| Formula | Space group | Case | Functional | Remark | Surface energy [J/m2] | experiment |
|---|---|---|---|---|---|---|
| CdHgSSe | R3m | (11-20) surface, 8.5 Å film | DFT (PBE) | doubtful: it includes the strain energy of another functional's geometry | 0.19 | - |
| RuIr | P4/mmm, tetragonal | (110) face, 3.8 Å film | DFT (PBE) | - | 3.02 | - |
| IrAl3 | Pm-3m, cubic | (111) face, 13.3 Å film | MACE-MPA-0 (machine-learned potential) | - | 0.87 | - |
| barium selenite | P21/m, monoclinic | (010) face, 11.3 Å film | PET-OMAD-S (machine-learned potential) | - | 0.47 | - |
| hcp yttrium | P63/mmc, hexagonal | (10-10) face, 9.3 Å film | r2SCAN meta-GGA | - | 1.04 | - |
| VCoSi | F-43m, cubic | (110) face, 3.8 Å film | DFT-LDA | doubtful: it includes the strain energy of another functional's geometry | 2.91 | - |
| YZnAsO | P4/nmm, tetragonal | (100) face, 7.9 Å film | DFT-LDA | doubtful: it includes the strain energy of another functional's geometry | 1.21 | - |
| HfTiN2 | P4/mmm, tetragonal | (110) face, 8.7 Å film | DFT-LDA | - | 1.77 | - |
| CaN2 | I4/mmm | (100) surface, 5.3 Å film | DFT (PBEsol) | - | 0.66 | - |
| YSc2N3 | I4/mmm | (110) surface, 6.9 Å film | PET-OMAD-S+D3(BJ) (machine-learned potential) | - | 1.72 | - |
| ZrTi2N3 | I4/mmm, tetragonal | (110) face, 4.4 Å film | DFT-LDA | doubtful: it includes the strain energy of another functional's geometry | 1.80 | - |
| Fe2CoNi | P4/mmm, tetragonal | (110) face, 6.1 Å film | DFT (PBEsol) | - | 2.31 | - |
| gallium phosphide | - | (110) face, 9.6 Å film | SCAN | doubtful: it includes the strain energy of another functional's geometry | 0.93 | surface energy = 0.94 J/m² ((110) face, fracture energy, fracture experiments) |
| costibite (cobalt antimony sulfide) | - | (100) face, 3.6 Å film | PET-OMat-S (machine-learned potential) | - | 0.61 | - |
| NbVC | P3m1, trigonal | (11-20) face, 6.1 Å film | PET-OMat-S (machine-learned potential) | - | 2.94 | - |
| TaMo | Cmmm | (010) surface, 13.8 Å film | PET-OMAD-S (machine-learned potential) | - | 2.75 | - |